Simulation summary

formula  space group  case  lab value  theory  result
MoN2  P6_3/mmc, No. 194  -  -  r2SCAN+rVV10  calculated Eg 1.23 eV
Ti3Nb2Fe3Ru2Sb5  Imm2  (011) surface  -  DFT-PBEsol  surface formation energy 1.96 J m⁻²
La2MgGeO6  R-3  -  -  DFT-r2SCAN  E_f -3.13 eV atom⁻¹
Cs7Sn7SbSe12  R3, No. 146  -  -  rev-vdW-DF2  mass density 4.61 g/cc; energy above the convex hull of competing phases 93 meV/atom
Fe3Ti2SiO10  P1  -  -  r2SCAN+U  bulk modulus 116 GPa
CaIrO3-type MgSiO3  -  -  MgSiO3 (enstatite, Pbca): density = 3190 kg/m³  DFT-r2SCAN  mass density 4.10 g/cc; energy above the convex hull of competing phases 246 meV/atom; energy of cohesion 5.80 eV atom⁻¹
Li3TiN2  Ia-3, No. 206  -  -  DFT-r2SCAN  cell volume per atom 9.4 Å³ per atom
MgCoTe3  Pmn21  -  -  PET-OMat, harmonic, on a structure that the potential relaxed and DFT didn't  minimum optical mode frequency at Γ from a machine-learning force field (MLFF, imaginary modes negative) -31 cm^-1; ML-potential frequency of the top Gamma-point phonon excluding the LO shift 267 cm^-1; lowest phonon frequency at cell-doubling wavevectors from a machine-learning potential (negative if imaginary) -33 cm^-1; wavenumber of the largest imaginary mode from a machine-learned force field (written as negative, 0 if absent) -33 cm^-1; highest phonon frequency from a machine-learned interatomic potential 284 cm^-1